Calculations on the Σ13 (510)[001] symmetric tilt grain boundary in bcc W with RPBE (remark: the same calculation in r2SCAN missed its lab check) yield a σGB (grain boundary energy) of 2.199 J/m^2.
Calculations on the Σ11 (77-1)/(-5-57)[1-10] asymmetric tilt grain boundary in rock-salt MgO with DFT-PBEsol (remark: not checked against measurements) yield a σGB (grain boundary energy) of 2.316 J/m^2.
With DFT-PBEsol, we obtain for the Σ33(118) STGB with tilt axis [11̄0] in face-centred cubic Cu (remark: the same calculation in r2SCAN missed its lab check; a lower structure may exist; may depend on the cell's size) a σGB (grain boundary energy) of 0.713 J/m^2.
Calculations on the Σ5(210)[001] symmetric tilt GB in fcc Al with DFT (r2SCAN) (remark: this method missed its lab check) yield a grain boundary formation energy of 0.65 J/m^2 and an area-normalised excess volume of 0.49 Å.
With RPBE, we obtain for a (314̄4) twin in hexagonal close-packed rhenium (remark: the same calculation in r2SCAN missed its lab check; may depend on the cell's size) a σGB (grain boundary energy) of 1.613 J/m^2.
Calculations on the Σ77 (645)[11-2] symmetric tilt grain boundary in CsCl-type IrAl with DFT-PBEsol (remark: not checked against measurements) yield a σGB (grain boundary energy) of 1.672 J/m^2.
With DFT (r2SCAN), we obtain for the (221)[11̄0] STGB in C11b WSi₂ (remark: not checked against measurements) a σGB (grain boundary energy) of 1.884 J/m^2 and an excess volume normalized by grain boundary area of 0.21 Å.
Calculations on the asymmetric 29° grain boundary (3 -1 0)/(-1 1 0) in δ-Ni2Si with RPBE (remark: not checked against measurements; may depend on the cell's size) yield a grain boundary formation energy of 0.81 J/m^2.
Calculations on a (437̄4) twin in hexagonal close-packed ruthenium with DFT-PBEsol (remark: the same calculation in r2SCAN missed its lab check; a lower structure may exist; may depend on the cell's size) yield a σGB (grain boundary energy) of 2.134 J/m^2.
Calculations on the Σ61 (650)[001] symmetric tilt grain boundary in fcc Rh with DFT-PBEsol (remark: the same calculation in r2SCAN missed its lab check; a lower structure may exist; may depend on the cell's size) yield a σGB (grain boundary energy) of 1.184 J/m^2.
Calculations on the Σ13 (320)[001] symmetric tilt grain boundary in CsCl-type RhAl with DFT (r2SCAN) (remark: not checked against measurements) yield a grain boundary formation energy of 1.682 J/m^2 and an area-normalised excess volume of 0.47 Å.
With DFT (r2SCAN), we obtain for the Σ5 (430)/(100)[001] asymmetric tilt grain boundary in bcc Ta (remark: this method missed its lab check) a grain boundary formation energy of 1.603 J/m^2 and an area-normalised excess volume of 0.23 Å.
With DFT (r2SCAN), we obtain for the Σ = 3 [11̄0] (111̄)//(1̄1̄5) asymmetrical tilt boundary in NaCl-type TiN (remark: not checked against measurements; a lower structure may exist) a σGB (grain boundary energy) of 2.471 J/m^2 and an excess volume normalized by grain boundary area of 0.64 Å.
Calculations on a (213̄4) twin boundary in TaN with the WC structure with RPBE (remark: not checked against measurements; a lower structure may exist) yield a σGB (grain boundary energy) of 2.752 J/m^2.
Calculations on the asymmetric 54.0° grain boundary (-2 -11 8)/(-4 -1 2) (Σ63) in bcc Mo with DFT (r2SCAN) (remark: not checked against measurements) yield a grain boundary formation energy of 2.02 J/m^2.
With DFT-PBEsol, we obtain for the Σ7 (321)[-111] symmetric tilt grain boundary in rock-salt ZrN (remark: not checked against measurements) a σGB (grain boundary energy) of 2.509 J/m^2.
Calculations on the Σ17(530)[001] STGB in fcc Ir with DFT (r2SCAN) (remark: this method missed its lab check) yield a grain boundary formation energy of 1.942 J/m^2 and an area-normalised excess volume of 0.39 Å.
Calculations on the Σ5 (210)[001] symmetric tilt grain boundary in bcc Nb with DFT (r2SCAN) (remark: this method missed its lab check) yield a σGB (grain boundary energy) of 1.200 J/m^2 and an excess volume normalized by grain boundary area of 0.16 Å.
Calculations on the Σ27 (115)[1-10] symmetric tilt grain boundary in diamond-cubic C with DFT (r2SCAN) (remark: not checked against measurements; a lower structure may exist) yield a σGB (grain boundary energy) of 2.721 J/m^2 and an excess volume normalized by grain boundary area of 0.42 Å.
Calculations on the Σ = 33 (225)[11̄0] symmetrical tilt GB in CsCl-type RuAl with RPBE (remark: not checked against measurements; a lower structure may exist) yield a σGB (grain boundary energy) of 1.244 J/m^2.
With DFT (r2SCAN), we obtain for the Σ17 (410)[001] symmetric tilt grain boundary in rock-salt TaC (remark: not checked against measurements) a grain boundary formation energy of 2.269 J/m^2 and an area-normalised excess volume of 1.38 Å.
Calculations on the Σ3 (112)[1-10] symmetric tilt grain boundary (coherent twin) in bcc V with DFT (r2SCAN) (remark: this method missed its lab check) yield a grain boundary formation energy of 0.2 J/m^2 and an area-normalised excess volume of 0.14 Å.
Calculations on the (101̄5) symmetric tilt boundary about the [12̄10] axis in hexagonal close-packed Zr with DFT-PBEsol (remark: the same calculation in r2SCAN missed its lab check; may depend on the cell's size) yield a σGB (grain boundary energy) of 0.654 J/m^2.
With DFT (r2SCAN), we obtain for the asymmetric 46.4° grain boundary (12 -11 5)/(16 -3 -5) (Σ29) in CsCl-type NiAl (remark: not checked against measurements) a grain boundary formation energy of 1.27 J/m^2.